Computed values

gaseous Sn(OH)(acac), name: (acetylacetonato)(hydroxo)tin | ωB97M-V//ωB97X-D3(BJ) | C 2p character of the vertically ionized orbital 59 % | O 2p character of the vertically ionized orbital 35 % | RMS radius of the orbital vacated by vertical ionization 1.8 Å